DFT results

A Br atom (in Br2HOSn; bonded to Sn; one of 2 alike) of the adsorbed product of the step O-SnBr3* + H2O → O-SnBr2(OH)* + HBr (earlier: SnBr4 binds at O-H and loses Br as HBr) on amorphous InGaZnO₄ surface at a coverage of 6.9 OH per nm² (coverage 0.86 per nm²) was studied in PBEsol ΔSCF on r2SCAN+rVV10 geometries (remark: not checked against measurements; one small patch, and a learned potential made the glass; the surface is metastable, as it has a lower form; the product may have lower forms), where its EB(Br 3d5/2) − EB(Br 3d5/2, Br bonded to Sn in SnBr₄ gas) equals -2.47 eV.

A Br atom (in Br2Si; bonded to Si, and to Ir of the surface) of reacted SiBr4 (split into Br2Si (on Ir and O) and 2 × Br (on Ir)) on Ir(111), with a quarter layer of O in fcc hollows (2×2) (coverage 0.98 per nm²) was studied in r2SCAN ΔSCF on r2SCAN+rVV10 geometries (remark: not checked against measurements; other products may be lower), where its Br 3d5/2 BE shift (after adding the work function of the surface without adsorbates, reference: Br attached to Si in SiBr₄ vapor) equals -1.94 eV, its Br 3d5/2 BE shift, initial-state part (adsorbate-free surface WF added, reference: Br bonded to Si in gas-phase SiBr₄) equals 0.76 eV and its Br 3d5/2 BE shift due to final-state effects, referenced to Br bound to Si in SiBr₄ vapor (WF of the adsorbate-free surface added to the BE) equals -2.70 eV.

A Br atom (bonded to In; one of 3 alike) of gaseous indium tribromide (InBr3) (isolated molecule) was studied in all-electron r2SCAN ΔSCF on r2SCAN+rVV10 geometries (remark: its lab check passed, but lacked some of these elements), where its EB(Br 3d5/2) − EB(Br 3d5/2, Br bonded to H in HBr gas) equals -1.25 eV.

Within PBEsol ΔSCF on r2SCAN+rVV10 geometries, a Br atom (bonded to Si of the surface) of reacted HBr (split into Br (on Si) and H (on Ge)) on clean, dimerized Si₀.₅Ge₀.₅(100) with p(2x2) dimer buckling (coverage 0.82 per nm²) (remark: not checked against measurements; one random arrangement of the alloy; other products may be lower) is found to have an EB(Br 3d5/2) − EB(Br 3d5/2, Br bonded to H in HBr gas) of -3.35 eV.

A Br atom (bonded to H, and to 2 W of the surface) of intact adsorbed HBr on bare W(110) (coverage 0.88 per nm²) was studied in PBEsol ΔSCF on r2SCAN+rVV10 geometries (remark: not checked against measurements; at best metastable, as a reacted form is lower), where its Br 3d5/2 BE shift (after adding the work function of the surface without adsorbates, reference: Br attached to H in HBr vapor) equals -1.46 eV.

A Br atom (bonded to Ti of the surface; accepting an H bond from O) of reacted HBr (split into Br (on Ti) and H (on O)) on chlorinated rutile TiO2(110), with 2.6 terminal Cl and 2.6 bridging Cl per nm² (coverage 0.87 per nm²) was studied in HSE06 ΔSCF on r2SCAN+rVV10 geometries (remark: not checked against measurements; other products may be lower), where its EB(Br 3d5/2) − EB(Br 3d5/2, Br bonded to H in HBr gas) equals -2.90 eV.

Within PBEsol ΔSCF on r2SCAN+rVV10 geometries, a Br atom (bonded to 2 Ti of the surface) of adsorbed atomic Br on bare C54-TiSi2(001) (coverage 0.64 per nm²) (remark: not checked against measurements; the thin slab distorts; the surface is metastable, as it has a lower form; includes a rearrangement of the slab; a bond of the surface opens) is found to have a Br 3d5/2 BE shift (after adding the work function of the surface without adsorbates, reference: Br attached to H in HBr vapor) of -4.35 eV.

Within all-electron r2SCAN ΔSCF on r2SCAN+rVV10 geometries, a Br atom (bonded to Ti; one of 4 alike) of gaseous titanium tetrabromide (TiBr4) (isolated molecule) is found to have an EB(Br 3d5/2) − EB(Br 3d5/2, Br bonded to H in HBr gas) of -1.27 eV.